Computed values

We ran MACE-MPA-0 (machine-learned potential) on Ga2AsN (P-4m2) and found that its energy of mixing from GaN and GaAs in the F-43m structure is 296.5 meV/atom.